First-principles data

| Formula | Symmetry | System | Method | Remark | Surface energy [J m⁻²] |
|---|---|---|---|---|---|
| NaLuO2 | I41/amd | (001) facet, 10.1-Å-thick slab | MACE-MPA-0 (machine-learned potential) | - | 0.89 |
| FeAl | Pm-3m | (110) surface, 8.2 Å film | MACE-MPA-0 (machine-learned potential) | - | 1.75 |
| Mn3Ir | P63/mmc | (0001) facet, 6.1-Å-thick slab | PET-OMat-S (machine-learned potential) | - | 2.42 |
| half-Heusler LiMgAs | - | (110) facet, 4.4-Å-thick slab | DFT-r2SCAN | - | 0.70 |
| HfSiO4 | I41/amd | (110) facet, 9.4-Å-thick slab | AM05 | doubtful: it includes the strain energy of another functional's geometry | 1.23 |
| Al2PSb | R3m | (11-20) facet, 6.2-Å-thick slab | DFT-PBE | doubtful: it includes the strain energy of another functional's geometry | 0.66 |
| Tl2PbSnTe4 | C2/m | (100) facet, 22.2-Å-thick slab | DFT (LDA) | doubtful: it includes the strain energy of another functional's geometry | 0.39 |
| NaBi | P4/mmm | (101) surface, 11.3 Å film | LDA+SOC | doubtful: it includes the strain energy of another functional's geometry | 0.36 |
| Ti3Co2NiSi3 | Amm2 | (110) surface, 7.0 Å film | DFT-PBE | - | 2.55 |
| Pt2Ni | P-3m1 | (0001) facet, 19.4-Å-thick slab | DFT (LDA) | doubtful: it includes the strain energy of another functional's geometry | 1.61 |
| BaSrBi | Imm2 | (010) facet, 8.0-Å-thick slab | PET-MAD-S 1.6 (machine-learned potential) | - | 0.52 |
| InGa3AlP5 | R3m | (11-20) facet, 3.9-Å-thick slab | DFT-r2SCAN | - | 0.67 |
| W3Mo | Immm | (010) facet, 4.5-Å-thick slab | EAM (force field) | - | 2.45 |
| tistarite (Ti2O3) | - | (0001) facet, 4.7-Å-thick slab | AM05 | - | 1.26 |
| Li3Sb | P63/mmc | (11-20) facet, 11.4-Å-thick slab | PBE+D3 | doubtful: it includes the strain energy of another functional's geometry | 0.78 |
| Ga2NAs | P3m1 | (11-20) facet, 5.4-Å-thick slab | PET-OMAD-S (machine-learned potential) | - | 0.38 |